First-principles data

With DFT-r2SCAN, we obtain for V6Si2AsSe6 (P1) an E_f of -0.59 eV/atom.
With r²SCAN+U, we obtain for LiCa2Cu4FeO8 (P-4m2) a D_calc of 5.09 g/cc and an energy relative to the most stable decomposition products of 115 meV per atom.
With DFT-r2SCAN, we obtain for SrYSnSb3 (P3m1) an E_f of -0.84 eV/atom.
With r²SCAN+rVV10, we obtain for Bi2IrVTe6 (I4/mmm) a magnetic moment per atom of 0.00 Bohr magnetons per atom.